Computed values

## F-terminated Si(100)-(2×1) (one F per dimer atom), etch step (*Si)2(*SiF)SiF + F2(g) → (*Si)2SiF2 + *SiF2 (F2 breaking the Si-Si dimer bond; doped with P; P in place of a subsurface Si, two bonds from the site), 1.18 nm² cell
r2SCAN+rVV10 results
remark: a state is metallic, and so sensitive to the k-mesh; for very heavy doping, and the dopant's effect is uncertain by about 0.1 eV
change in supercell dipole along the outward surface normal, from the pre-reaction surface to the post-reaction surface free of gaseous products: -0.01 e Å

## β-Si3N4(0001) surface with 6.0 F atoms and 6.0 NH groups per nm², etch step (*N)SiF3 + CH3F(g) → *N(CH3) + SiF4(g) (CH3F breaking the last Si-N back bond; once the site has reacted with 2 HF), 1.50 nm² cell
r2SCAN+rVV10 results
Δμ⊥ per cell (initial surface → TS, outward positive): 0.13 e Å
change in supercell dipole along the outward surface normal, from the pre-reaction surface to the post-reaction surface free of gaseous products: 0.34 e Å

## H/Si(001)-(2×1) surface, reaction Ga(CH3)3(g) + H* → Ga(CH3)2* + CH4(g) (exchange with a surface group; the two bonds swap partners) at a surface Ge atom next to Si, 2.36 nm² cell
r2SCAN+rVV10 results
Δμ⊥ per cell (TS minus unreacted surface, positive toward vacuum): 0.27 e Å
transition-state Hirshfeld charge of the reacting germanium atom: 0.00 e
transition-state Hirshfeld charge of the reacting hydrogen atom: 0.00 e
transition-state Hirshfeld charge of the reacting gallium atom: 0.37 e
transition-state Hirshfeld charge of the reacting carbon atom: -0.18 e
Δμ⊥ per cell after the step vs. the surface before it (positive outward, any gas product removed): 0.23 e Å